hexagonal La2O3, oxygen divacancy, charge +1, spin 1/2, on the O site with 6 La at a mean 2.73 Å and the O site with 4 La at a mean 2.39 Å, about Cs symmetry, nucleus: O with 6 La at 2.55 to 2.80 Å, 6.18 Å from the atom with the most spin, mean of 2 alike; DD-PBE0 on HSE06 geometries; ¹⁷O Fermi contact term -4.76 MHz; ¹⁷O dipolar hyperfine coupling T (A∥ = a_iso + 2T) -0.71 MHz; ¹⁷O quadrupole coupling constant 0.43 MHz; spin density integrated over the atom's Voronoi cell 0.006 electrons
theta-Al2O3 (C2/m), vacancy on the Al sublattice, charge +1, spin 1, on the Al site with 4 O at a mean 1.77 Å, about C1 symmetry, nucleus: O with 1 O at 1.32 Å and 1 Al at 2.07 Å, 6.5 Å from the atom with the most spin; PBEsol on HSE06 geometries (remark: the state is in doubt); ¹⁷O Fermi contact term -12.4 MHz; ¹⁷O dipolar hyperfine coupling T (A∥ = a_iso + 2T) -42.5 MHz; ¹⁷O quadrupole coupling constant 14.8 MHz; spin density integrated over the atom's Voronoi cell 0.502 electrons
α-quartz SiO2 (P3221), C on Si's site next to interstitial Cu, charge +2, spin 1/2, about C1 symmetry, nucleus: O with 2 Si at 1.62 to 1.64 Å, 2.49 Å from the atom with the most spin; DD-PBE0 on HSE06 geometries; ¹⁷O Fermi contact term -5.73 MHz; ¹⁷O dipolar hyperfine coupling T (A∥ = a_iso + 2T) -1.52 MHz; ¹⁷O quadrupole coupling constant -5.00 MHz; spin density integrated over the atom's Voronoi cell 0.005 electrons
quartz-type GeO2, B atom occupying a Ge lattice site, charge +1, spin 1, about C1 symmetry, nucleus: O with 2 Ge at 1.73 to 1.75 Å, 4.74 Å from the atom with the most spin; DD-PBE0 on HSE06 geometries (remark: a lower, rearranged state exists); ¹⁷O Fermi contact term 0.39 MHz; ¹⁷O dipolar hyperfine coupling T (A∥ = a_iso + 2T) -2.73 MHz; ¹⁷O quadrupole coupling constant -8.18 MHz; spin density integrated over the atom's Voronoi cell 0.028 electrons
monoclinic HfO2 (P21/c), interstitial Ta, charge +2, spin 1/2, about C1 symmetry, nucleus: O with 4 Hf at 2.15 to 2.46 Å, 1 Ta at 2.39 Å and 1 O at 2.41 Å, 2.39 Å from the atom with the most spin; r2SCAN on HSE06 geometries (remark: in a test radical the isotropic part was over 25% off the all-electron value); ¹⁷O Fermi contact term -12.5 MHz; ¹⁷O dipolar hyperfine coupling T (A∥ = a_iso + 2T) -1.12 MHz
InGaZnO4 (P2/m), P on O's site, Ga and Zn ordered in rows, charge 0, spin 1/2, on the O site with 2 Ga and 2 Zn at a mean 2.03 Å, about Cs symmetry, nucleus: O with 1 Zn at 1.97 Å and 3 In at 2.15 to 2.17 Å, 3.03 Å from the atom with the most spin; r2SCAN on HSE06 geometries (remark: this charge is never the stable one; in a test radical the isotropic part was over 25% off the all-electron value); ¹⁷O Fermi contact term -30.7 MHz; ¹⁷O dipolar hyperfine coupling T (A∥ = a_iso + 2T) -7.67 MHz
HfZrO4 (Pc), La atom occupying a Hf lattice site, polar orthorhombic phase, Hf and Zr in alternate (001) planes, charge +2, spin 3/2, about C1 symmetry, nucleus: O with 1 O at 2.08 Å, 2 Hf at 2.19 to 2.26 Å and 2 Zr at 2.22 to 2.34 Å, 6.34 Å from the atom with the most spin; HSE06 (remark: a lower, rearranged state exists; the defect's images may have set the spin's place); ¹⁷O Fermi contact term -23.5 MHz; ¹⁷O dipolar hyperfine coupling T (A∥ = a_iso + 2T) -21.9 MHz; ¹⁷O quadrupole coupling constant -6.36 MHz; asymmetry of the EFG tensor 0.25; spin density integrated over the atom's Voronoi cell 0.401 electrons; atomic s spin population ρs (PAW sphere) 0.011 electrons
rutile TiO2 (P42/mnm), vacancy of O, charge 0, spin 1, about C1 symmetry, nucleus: O with 3 Ti at 1.75 to 2.03 Å, 5.78 Å from the atom with the most spin; DD-PBE0 on HSE06 geometries; ¹⁷O Fermi contact term 2.62 MHz; ¹⁷O dipolar hyperfine coupling T (A∥ = a_iso + 2T) -1.05 MHz; ¹⁷O quadrupole coupling constant 1.32 MHz; spin density integrated over the atom's Voronoi cell 0.012 electrons